[r²SCAN] BiOTe₂ (C2, No. 5): theoretical Eg (direct) = 1.10 eV
[r²SCAN+rVV10] ZnInSnN₃ (Cc, No. 9): total magnetic moment per atom = 0.00 μB/atom